* densified glassy SiO2, one NH3 molecule, guest in the most stable position of one cell, its centre 2.89 Å from the nearest atom of the empty glass, nearest guest–host pair H–O at 2.24 Å: rev-vdW-DF2 on r2SCAN+rVV10 geometries (remark: not checked against measurements; the glass is a bond-switching model) insertion energy (from the gas phase, negative when bound) -0.50 eV